{"compound": "BaSrCaMg", "space_group": "Pm", "system": "(2+2) SL", "method": "DFT (PBEsol)", "compression modulus [GPa]": 15}
{"compound": "rutile germanium oxide", "space_group": "P42/mnm", "method": "DFT (PBEsol)", "remark": "doubtful: two programs disagree under PBEsol", "compression modulus [GPa]": 231, "lab value": "bulk modulus = 265 GPa (rutile, single crystal, isothermal, K' assumed 4, diamond anvil cell XRD)"}
{"compound": "CaGeN", "space_group": "P4/nmm", "method": "r2SCAN meta-GGA", "compression modulus [GPa]": 89}
{"compound": "B2 Mo0.5W0.5", "system": "(1+1) SL", "method": "PET-OMAD-S (machine-learned potential)", "compression modulus [GPa]": 279}
{"compound": "Sc6Ru4FeCo", "space_group": "P4/mmm", "system": "(1+1) SL", "method": "MACE-MPA-0 (machine-learned potential)", "compression modulus [GPa]": 125}
{"compound": "CdTiAlGa", "space_group": "Pmmm", "system": "(3+3) SL", "method": "DFT (PBEsol)", "compression modulus [GPa]": 106}
{"compound": "VPdAu", "space_group": "Pmmm", "system": "(1+1) SL", "method": "SevenNet-l3i5 (machine-learned potential)", "compression modulus [GPa]": 171}
{"compound": "CoCuPtAl2", "space_group": "Pmm2", "system": "(1+1) SL", "method": "EAM (force field)", "remark": "doubtful: it relaxed to a cell whose proportions differ from the given one's by over 8%", "compression modulus [GPa]": 118}